We ran transition-state theory on rev-vdW-DF2//r2SCAN+rVV10 on MoO2Cl2 adsorbed on a full inhibitor layer of butanoic acid (bound by nPrCOOH + OH* → C4H7O2* + H2O; 4.5 per nm²) on amorphous Al2O3 with 7.2 OH/nm² (1.11 nm² cell, gas at 10 Pa) (remark: not checked against measurements; one patch of a glass that a learned potential made; the slab has a lower form; with estimated vibrations) and found that its log10 of the equilibrium fractional coverage by the intact molecule, ignoring reactions (400 °C) is -10.3.
When tris(acetylacetonato)ruthenium adsorbed on a full inhibitor layer of acetic acid (bound by AcOH + OH* → C2H3O2* + H2O; 3.4 per nm²) on amorphous SiO2 with 4.1 OH/nm² (1.45 nm² cell, gas at 10 Pa) is calculated with transition-state theory on HSE06-D3(BJ)//r2SCAN+rVV10 (remark: not checked against measurements; crowded by its periodic images; one patch of a glass that a learned potential made; the slab has a lower form; with estimated vibrations), the log10 of the equilibrium fractional coverage by the intact molecule, ignoring reactions (250 °C) is -4.2.
When TiCl4 adsorbed on bare Co(0001) (0.84 nm² cell, gas at 10 Pa) is calculated with transition-state theory on rev-vdW-DF2//r2SCAN+rVV10 (remark: this method missed its lab check on desorption), the log10 of the equilibrium fractional coverage by the intact molecule, ignoring reactions (250 °C) is 0.0.
We ran transition-state theory on HSE06-D3(BJ)//r2SCAN+rVV10 on RuO4 adsorbed on a full inhibitor layer of CF3COOH (bound by CF3COOH + NH2* → C2O2F3* + NH3; 3.4 per nm²) on amorphous Si3N4 with 4.3 NH2 and 4.3 NH per nm² (1.16 nm² cell, gas at 10 Pa) (remark: not checked against measurements; one patch of a glass that a learned potential made; the slab has a lower form; with estimated vibrations) and found that its log10 of the equilibrium fractional coverage by the intact molecule, ignoring reactions (250 °C) is -7.3.
We ran transition-state theory on rev-vdW-DF2//r2SCAN+rVV10 on tetrakis(dimethylamido)hafnium adsorbed on a full inhibitor layer of hexanethiol (bound by HexSH → C6H13S* + ½ H2; 5.7 per nm²), less one molecule per cell, on bare Ru(0001) surface (1.57 nm² cell, gas at 10 Pa) (remark: not checked against measurements; with estimated vibrations) and found that its log10 of the equilibrium fractional coverage by the intact molecule, ignoring reactions (250 °C) is -9.8.
When HfCl4 adsorbed on a full inhibitor layer of butanethiol (bound by BuSH + OH* → C4H9S* + H2O; 3.0 per nm²) on hydroxylated monoclinic ZrO2(-111), with 4.5 bridging OH per nm² (1.33 nm² cell, gas at 10 Pa) is calculated with transition-state theory on HSE06-D3(BJ)//r2SCAN+rVV10 (remark: not checked against measurements; with estimated vibrations), the log10 of the equilibrium fractional coverage by the intact molecule, ignoring reactions (250 °C) is 0.0.
We ran transition-state theory on r2SCAN+rVV10 on tris(tert-butoxy)(hydroxy)silane adsorbed on bare W(110) surface (1.13 nm² cell, gas at 10 Pa) (remark: crowded by its periodic images; the adsorbed molecule has a nearly broken bond) and found that its log10 of the equilibrium fractional coverage by the intact molecule, ignoring reactions (250 °C) is 0.0.
We ran transition-state theory on ωB97M-V//r2SCAN+rVV10 on WF6 adsorbed on amorphous HfO2 with 6.7 OH/nm² (1.19 nm² cell, gas at 10 Pa) (remark: not checked against measurements; includes a rearrangement of the surface; one patch of a glass that a learned potential made) and found that its log10 of the equilibrium fractional coverage by the intact molecule, ignoring reactions (250 °C) is 0.0.
When MoO2Cl2 adsorbed on a full inhibitor layer of butanoic acid (bound by nPrCOOH → C4H7O* + O* + ½ H2; 3.9 per nm²), less one molecule per cell, on bare Mo(110) surface (1.54 nm² cell, gas at 10 Pa) is calculated with transition-state theory on rev-vdW-DF2//r2SCAN+rVV10 (remark: not checked against measurements; with estimated vibrations), the log10 of the equilibrium fractional coverage by the intact molecule, ignoring reactions (400 °C) is 0.0.
We ran transition-state theory on rev-vdW-DF2//r2SCAN+rVV10 on tricarbonyl(trimethylenemethane)ruthenium adsorbed on a full inhibitor layer of thiophene (bound by thiophene → C4H3S* + ½ H2; 3.9 per nm²), less one molecule per cell, on bare TiN(100) surface (1.78 nm² cell, gas at 10 Pa) (remark: not checked against measurements; with estimated vibrations) and found that its log10 of the equilibrium fractional coverage by the intact molecule, ignoring reactions (250 °C) is -4.3.